[r2SCAN] tetragonal TaAl3 (I4/mmm, No. 139), D022 structure, in compression along [110], other stresses relaxed (remark: past the first instability in r2SCAN): separation r(Al–Al) of the neighboring atoms pulled apart most under compression to 14% strain = 2.744 Å, separation r(Al–Al) of the neighboring atoms pulled apart most under compression to 16% strain = 2.752 Å, separation r(Al–Al) of the neighboring atoms pulled apart most under compression to 18% strain = 2.754 Å, separation r(Al–Al) of the neighboring atoms pulled apart most under compression to 20% strain = 2.761 Å, separation r(Al–Al) of the neighboring atoms pulled apart most under compression to 22% strain = 2.764 Å, separation r(Al–Al) of the neighboring atoms pulled apart most under compression to 24% strain = 2.771 Å